## ordered Cs2Mo0.5W0.5O2S2 (space group C2)
LAK results
remark: doubtful: it includes the strain energy of another functional's geometry
mixing energy relative to Cs2MoO2S2 and Cs2WO2S2 in the C2/c structure: 0.031 meV atom⁻¹